Simulation summary

At the PW6B95-D3(BJ)//ωB97X-D3(BJ) level, the gas-phase reaction MoCl5 + Si(OH)(NH2)3 → Mo(OSi(NH2)3)Cl4 + HCl (second reactant: a molecular model of a silanol on nitride; surface modeled: silicon nitride) (remark: not checked against measurements; another of the model's groups binds in the highest saddle, which may lie too low) shows an activation enthalpy at 298 K (from separated reactants, doublet path) of -34.7 kJ/mol.